Crystal & Symmetry & Case & Theory & Result \\
\hline
NiTe & P63/mmc & on the lattice of CrTe & DFT (PBEsol) & density of states within about 0.2 eV of the Fermi level 0.712 states/eV per atom; largest spin moment on one atom 0.000 μB \\
HfTiV2Si4 & Pm & - & r²SCAN+rVV10 & density of states within about 0.2 eV of the Fermi level 0.565 states/eV per atom \\
Mn3Al & I4/mmm, tetragonal & - & DFT (PBE) & density of states within about 0.2 eV of the Fermi level 0.925 states/eV per atom; mean Fermi velocity 2.605 10⁵ m/s; spin polarisation near the Fermi level -52.05 %; largest spin moment on one atom 2.723 μB \\
HfWN2 & P-6m2, hexagonal & pressurized to 2 GPa & DFT (PBEsol) & density of states within about 0.2 eV of the Fermi level 0.309 states/eV per atom; mean Fermi velocity 2.859 10⁵ m/s \\
Hg2PBr & R3m, rhombohedral & - & DFT (PBEsol) & density of states within about 0.2 eV of the Fermi level 0.137 states/eV per atom \\
tungsten triselenide (WSe3) & Pm-3m, cubic & - & rSCAN & density of states within about 0.2 eV of the Fermi level 0.669 states/eV per atom; mean Fermi velocity 5.955 10⁵ m/s \\
TiIrCoAl & Pmmm, orthorhombic & - & DFT-LDA & density of states within about 0.2 eV of the Fermi level 0.725 states/eV per atom; mean Fermi velocity 2.849 10⁵ m/s; spin polarisation near the Fermi level 1.35 %; largest spin moment on one atom 0.404 μB \\
PdNiGe2 & P21/m & +3% biaxial strain in the (001) plane, other dimensions held & DFT (PBEsol) & density of states within about 0.2 eV of the Fermi level 0.328 states/eV per atom; energy relative to the unstrained cell 24.75 meV/atom; mean in-plane stress, positive in tension 8.585 GPa \\
GeSiCSn & P3m1, trigonal & +3.6% [0001] uniaxial strain & r2SCAN meta-GGA & density of states within about 0.2 eV of the Fermi level 0.064 states/eV per atom \\
AuCuSn2 & P-3m1 & -0.8% biaxial strain in the (0001) plane & DFT-LDA & density of states within about 0.2 eV of the Fermi level 0.307 states/eV per atom; mean Fermi velocity 11.67 10⁵ m/s; energy relative to the unstrained cell 1.399 meV/atom; mean in-plane stress, positive in tension -1.468 GPa \\
HfTa & Cmmm & +3% shear strain between [001] and [010] & DFT (PBE) & density of states within about 0.2 eV of the Fermi level 1.691 states/eV per atom; mean Fermi velocity 4.020 10⁵ m/s; energy relative to the unstrained cell 0.788 meV/atom; shear stress 0.358 GPa \\
IrAuZn2Ge2 & R3m & - & r2SCAN meta-GGA & density of states within about 0.2 eV of the Fermi level 0.386 states/eV per atom \\